* Ni₄Co₃Fe [Amm2]: r²SCAN bulk modulus 219 GPa
* Pt₃CuBS₅(1 5 0) [P222₁]: r²SCAN surface energy 0.9 J/m2
* Sn₂In₈O₁₅ [C2/c]: r²SCAN volume 13 Å³/atom
* Zn₃LaAs₃ [Pnma]: HSEsol calculated band gap 0.4 eV
* MoInS₂ [P3̄m1]: r²SCAN+rVV10 net magnetic moment 0.0 μB/atom
* diboron trioxide [Pbcn], temperature: 300, bands: hse06, carriers: electrons, doping: 19: r²SCAN's bands fitted to HSE06's (with spin-orbit coupling) band gap of the bands used, in HSE06 with spin-orbit coupling 10.58 eV
* SnLu₂N [P6₃/mmc]: PBEsol formation energy -1.3 eV/atom
* CaPt3O6 [Cmmm], temperature: 300, mass of: Pt, mass: 75.0: Boltzmann equation in r²SCAN, with Pt's mass set to 75 share of the lattice thermal conductivity that is tunnelling between modes at 300 K by the Boltzmann equation in r2SCAN, with one element's mass changed 0.55 %, share of the heat-carrying phonons' scattering that is by four-phonon collisions at 300 K by the Boltzmann equation in r2SCAN, with one element's mass changed 4.6 %, free path beyond which half of the heat is carried at 300 K by the Boltzmann equation in r2SCAN, with one element's mass changed 158.8 nm, lattice thermal conductivity along a at 300 K by the Boltzmann equation in r2SCAN, with one element's mass changed 42.10 W/(m K), lattice thermal conductivity along b at 300 K by the Boltzmann equation in r2SCAN, with one element's mass changed 38.02 W/(m K), lattice thermal conductivity along c at 300 K by the Boltzmann equation in r2SCAN, with one element's mass changed 52.25 W/(m K)
* SmK₃I₆ [P2₁/c]: HSE06 with independent particles, at long wavelengths long-wave birefringence by independent particles on HSE06's bands 0.010, long-wave refractive index by independent particles on HSE06's bands 1.86
* ZnCdSb₃As [P2₁/c]: strained cells' levels (r²SCAN, without spin-orbit coupling) electrons' deformation potential 2.1 eV
* InCd(112̄6) [R3̄m]: r²SCAN+rVV10 (remark: perhaps lowered by a distortion) surface energy 0.6 J/m2
* Cs2SiICl3 [Pnma]: r²SCAN+rVV10 volume 37 Å³/atom
* WK₁₂O₆ [P3̄]: r²SCAN volume 35 Å³/atom
* Ba4Bi2Cd2O10(O2) [P1], (001) surface: r²SCAN (remark: may be polar) surface energy 0.5 J/m2
* Ag2CdGeSe4 [Pmn21], temperature: 300: Boltzmann equation in PET-MAD, on a structure that the potential relaxed and DFT didn't mean width of the phonons, as a share of their frequency, at 300 K by the Boltzmann equation in a learned potential 8.28 %
* Al₂₀Rh₅YSr₄Si₁₀ [P4/m]: r²SCAN formation energy -0.6 eV/atom